{"formula": "Ru-Fe-Ga compound Ru4FeGa5", "sg": "P4/mmm", "case": "(101)-oriented surface, 11.7 Å thin film", "xc": "N12", "remark": "doubtful: it includes the strain energy of another functional's geometry", "surface energy [J/m2]": 2.42}
{"formula": "AgHg2AlSe4", "sg": "I-42m", "case": "(100) surface, 12.0 Å film", "xc": "PET-OMat-S (machine-learned potential)", "surface energy [J/m2]": 0.22}
{"formula": "Mg-Pd-Ga compound Mg3Pd3Ga2", "sg": "Cmcm", "case": "(001)-oriented surface, 19.6 Å thin film", "xc": "HSE06", "remark": "doubtful: it includes the strain energy of another functional's geometry", "surface energy [J/m2]": 0.99}
{"formula": "As1 C2 In1 V4(11-20) slab", "sg": "P-6m2", "case": "7.6 Å thin film", "xc": "r2SCAN", "surface energy [J/m2]": 2.33}